Simulation summary

intermetallic HfPtAuCu [#119] / PBEsol / stiffness matrix element C13: 171.8 GPa / stiffness matrix element C33: 283.4 GPa / stiffness matrix element C44: 80.15 GPa / unscreened plasma energy averaged over polarisation directions: 2.627 eV / ab-plane unscreened plasma frequency: 3.012 eV / free-carrier plasma energy in the c direction: 1.600 eV
ZnScAsSe [R3m] / PBEsol / stiffness matrix element C13: 45.75 GPa / stiffness matrix element C33: 106.6 GPa / stiffness matrix element C44: 6.18 GPa / ν_VRH: 0.403 / longitudinal wave speed cL in a polycrystal: 4.076 km s⁻¹ / transverse wave speed cT in a polycrystalline solid: 1.643 km s⁻¹
ordered Sc₀.₅In₀.₅N [#166] / PBEsol / stiffness matrix element C13: 102.0 GPa / stiffness matrix element C33: 359.7 GPa / stiffness matrix element C44: 85.13 GPa / ν_VRH: 0.264 / longitudinal wave speed cL in a polycrystal: 7.213 km s⁻¹ / transverse wave speed cT in a polycrystalline solid: 4.085 km s⁻¹
ordered Cd₀.₆Mg₀.₄Se₀.₂Te₀.₈ [#119] / PBEsol / stiffness matrix element C13: 35.40 GPa / stiffness matrix element C33: 46.76 GPa / stiffness matrix element C44: 19.27 GPa / ν_VRH: 0.350 / longitudinal wave speed cL in a polycrystal: 3.429 km s⁻¹ / transverse wave speed cT in a polycrystalline solid: 1.646 km s⁻¹
copper(I) tetrathiophosphate [#121] / PBEsol / stiffness matrix element C13: 80.14 GPa / stiffness matrix element C33: 123.5 GPa / stiffness matrix element C44: 51.49 GPa / ν_VRH: 0.326 / longitudinal wave speed cL in a polycrystal: 5.778 km s⁻¹ / transverse wave speed cT in a polycrystalline solid: 2.939 km s⁻¹
LuTaC₂ (lutetium tantalum carbide) [#166] / PBEsol / stiffness matrix element C13: 126.2 GPa / stiffness matrix element C33: 438.3 GPa / stiffness matrix element C44: 189.7 GPa / unscreened plasma energy averaged over polarisation directions: 3.368 eV / ab-plane unscreened plasma frequency: 3.295 eV / free-carrier plasma energy in the c direction: 3.510 eV
Ba2CdO3 [P-3m1] / LDA / stiffness matrix element C13: 75.52 GPa / stiffness matrix element C33: 153.4 GPa / stiffness matrix element C44: 44.12 GPa / ν_VRH: 0.378 / longitudinal wave speed cL in a polycrystal: 4.455 km s⁻¹ / transverse wave speed cT in a polycrystalline solid: 1.975 km s⁻¹
KLiCdTe₂ (potassium lithium cadmium telluride) [#119] / PBEsol / stiffness matrix element C13: 10.90 GPa / stiffness matrix element C33: 38.46 GPa / stiffness matrix element C44: 3.72 GPa / ν_VRH: 0.328 / longitudinal wave speed cL in a polycrystal: 2.663 km s⁻¹ / transverse wave speed cT in a polycrystalline solid: 1.347 km s⁻¹
intermetallic MgZrRuAg [#99] / PBEsol / stiffness matrix element C13: 85.73 GPa / stiffness matrix element C33: 112.1 GPa / stiffness matrix element C44: 50.58 GPa / unscreened plasma energy averaged over polarisation directions: 4.238 eV / ab-plane unscreened plasma frequency: 3.864 eV / free-carrier plasma energy in the c direction: 4.901 eV
ZrTi₂Pt₃Si₃ (zirconium titanium platinum silicide) [#156] / PBEsol / stiffness matrix element C13: 116.7 GPa / stiffness matrix element C33: 288.1 GPa / stiffness matrix element C44: 62.87 GPa / ν_VRH: 0.321 / longitudinal wave speed cL in a polycrystal: 5.424 km s⁻¹ / transverse wave speed cT in a polycrystalline solid: 2.782 km s⁻¹
KAgF2 [P63/mmc] / PBEsol / stiffness matrix element C13: 40.93 GPa / stiffness matrix element C33: 83.71 GPa / stiffness matrix element C44: 0.98 GPa / ν_VRH: 0.451
ordered CdS₀.₄Se₀.₂Te₀.₄ [#119] / PBEsol / stiffness matrix element C13: 44.01 GPa / stiffness matrix element C33: 59.08 GPa / stiffness matrix element C44: 20.94 GPa / ν_VRH: 0.362 / longitudinal wave speed cL in a polycrystal: 3.579 km s⁻¹ / transverse wave speed cT in a polycrystalline solid: 1.663 km s⁻¹
intermetallic MnCo₄Ga₃ [#166] / PBEsol / stiffness matrix element C13: 114.1 GPa / stiffness matrix element C33: 377.2 GPa / stiffness matrix element C44: 69.96 GPa / largest local magnetic moment (spin contribution): 2.908 Bohr magnetons / ν_VRH: 0.328 / longitudinal wave speed cL in a polycrystal: 5.814 km s⁻¹
intermetallic Y₃Co₂Zn [#123] / PBEsol / stiffness matrix element C13: 54.57 GPa / stiffness matrix element C33: 128.2 GPa / stiffness matrix element C44: 35.88 GPa / largest local magnetic moment (spin contribution): 0.567 Bohr magnetons / ν_VRH: 0.292 / longitudinal wave speed cL in a polycrystal: 4.577 km s⁻¹
ordered Mg₀.₅Cd₀.₂₅Hg₀.₂₅Te [#82] / PBEsol+D3 / stiffness matrix element C13: 39.79 GPa / stiffness matrix element C33: 54.37 GPa / stiffness matrix element C44: 16.08 GPa / ν_VRH: 0.383 / longitudinal wave speed cL in a polycrystal: 3.263 km s⁻¹ / transverse wave speed cT in a polycrystalline solid: 1.421 km s⁻¹
ordered In₀.₅Ga₀.₅S₀.₇₅Se₀.₂₅ [#156] / rVV10 / stiffness matrix element C13: 13.24 GPa / stiffness matrix element C33: 41.59 GPa / stiffness matrix element C44: 8.23 GPa / ν_VRH: 0.282
VRu₂Si (vanadium ruthenium silicide) [#123] / LDA / stiffness matrix element C13: 225.1 GPa / stiffness matrix element C33: 424.8 GPa / stiffness matrix element C44: 141.1 GPa / ν_VRH: 0.301 / longitudinal wave speed cL in a polycrystal: 7.108 km s⁻¹ / transverse wave speed cT in a polycrystalline solid: 3.790 km s⁻¹
zinc diphosphide [#98] / PBEsol / stiffness matrix element C13: 43.05 GPa / stiffness matrix element C33: 144.2 GPa / stiffness matrix element C44: 57.02 GPa / ν_VRH: 0.244
intermetallic YIr [#194] / PBEsol / stiffness matrix element C13: 112.6 GPa / stiffness matrix element C33: 213.9 GPa / stiffness matrix element C44: 45.35 GPa / free-carrier plasma energy in the c direction: 6.959 eV / (ρλ)_avg over directions: 10.04 10⁻¹⁶ Ω m² / ρλ perpendicular to the c-axis: 15.63 10⁻¹⁶ Ω m²
Al₂GaB₂N₅ [#160] / PBEsol / stiffness matrix element C13: 101.7 GPa / stiffness matrix element C33: 614.1 GPa / stiffness matrix element C44: 113.1 GPa / ν_VRH: 0.287 / estimated Vickers hardness (empirical correlation): 17.73 GPa / longitudinal wave speed cL in a polycrystal: 9.839 km s⁻¹
Hf2VIn [P4/mmm] / PBEsol / stiffness matrix element C13: 103.2 GPa / stiffness matrix element C33: 140.6 GPa / stiffness matrix element C44: 77.42 GPa / unscreened plasma energy averaged over polarisation directions: 3.800 eV / ab-plane unscreened plasma frequency: 4.328 eV / free-carrier plasma energy in the c direction: 2.421 eV
intermetallic VW₂ [#164] / PBEsol / stiffness matrix element C13: 214.2 GPa / stiffness matrix element C33: 437.7 GPa / stiffness matrix element C44: 128.6 GPa / unscreened plasma energy averaged over polarisation directions: 6.877 eV / ab-plane unscreened plasma frequency: 6.686 eV / free-carrier plasma energy in the c direction: 7.242 eV
intermetallic V₂Pd₅Rh [#139] / PBEsol / stiffness matrix element C13: 176.4 GPa / stiffness matrix element C33: 316.6 GPa / stiffness matrix element C44: 136.5 GPa / largest local magnetic moment (spin contribution): 1.011 Bohr magnetons / ν_VRH: 0.301 / longitudinal wave speed cL in a polycrystal: 5.757 km s⁻¹
NaClF6 [R-3] / PBEsol+D3(BJ) / stiffness matrix element C13: 19.27 GPa / stiffness matrix element C33: 57.96 GPa / stiffness matrix element C44: 12.95 GPa / ν_VRH: 0.382 / longitudinal wave speed cL in a polycrystal: 3.196 km s⁻¹ / transverse wave speed cT in a polycrystalline solid: 1.398 km s⁻¹
V2WIn [P4/mmm] / r2SCAN / stiffness matrix element C13: 125.2 GPa / stiffness matrix element C33: 234.3 GPa / stiffness matrix element C44: 109.9 GPa / ν_VRH: 0.288 / longitudinal wave speed cL in a polycrystal: 5.145 km s⁻¹ / transverse wave speed cT in a polycrystalline solid: 2.808 km s⁻¹
AgLaSeS [#156] / PBEsol / stiffness matrix element C13: 42.12 GPa / stiffness matrix element C33: 90.01 GPa / stiffness matrix element C44: 6.00 GPa / ν_VRH: 0.385
intermetallic MnCo₂Zn₄ [#166] / PBEsol / stiffness matrix element C13: 54.41 GPa / stiffness matrix element C33: 261.1 GPa / stiffness matrix element C44: 44.18 GPa / largest local magnetic moment (spin contribution): 2.901 Bohr magnetons / ν_VRH: 0.341 / longitudinal wave speed cL in a polycrystal: 4.932 km s⁻¹
CaAg2Ga [R-3m] / vdW-DF-cx (remark: doubtful: it relaxed to a cell whose proportions differ from the given one's by over 8%) / stiffness matrix element C13: 33.15 GPa / stiffness matrix element C33: 15.85 GPa / stiffness matrix element C44: 26.26 GPa / ν_VRH: 0.273 / longitudinal wave speed cL in a polycrystal: 2.852 km s⁻¹ / transverse wave speed cT in a polycrystalline solid: 1.594 km s⁻¹
MgCd2Hg2S5 [R3m] / PBEsol / stiffness matrix element C13: 42.62 GPa / stiffness matrix element C33: 91.91 GPa / stiffness matrix element C44: 14.54 GPa / ν_VRH: 0.372 / longitudinal wave speed cL in a polycrystal: 3.873 km s⁻¹ / transverse wave speed cT in a polycrystalline solid: 1.750 km s⁻¹
SrHfPt2 [P4/mmm] / HSE06 / stiffness matrix element C13: 56.42 GPa / stiffness matrix element C33: 159.6 GPa / stiffness matrix element C44: 30.27 GPa / ν_VRH: 0.313 / longitudinal wave speed cL in a polycrystal: 3.452 km s⁻¹ / transverse wave speed cT in a polycrystalline solid: 1.802 km s⁻¹
GaAlB3N5 [R3m] / PBEsol / stiffness matrix element C13: 102.2 GPa / stiffness matrix element C33: 738.8 GPa / stiffness matrix element C44: 130.0 GPa / ν_VRH: 0.247 / estimated Vickers hardness (empirical correlation): 24.85 GPa / longitudinal wave speed cL in a polycrystal: 10.77 km s⁻¹
intermetallic TaCo₂Al [#123] / HSE06 / stiffness matrix element C13: 144.1 GPa / stiffness matrix element C33: 380.6 GPa / stiffness matrix element C44: 124.5 GPa / ν_VRH: 0.297 / longitudinal wave speed cL in a polycrystal: 5.779 km s⁻¹ / transverse wave speed cT in a polycrystalline solid: 3.103 km s⁻¹